First-principles data

When a (100) slab of SbTeTi (Immm) (11.1 Å thick layer) is calculated with HSE06, the vacuum work function is 4.4 eV.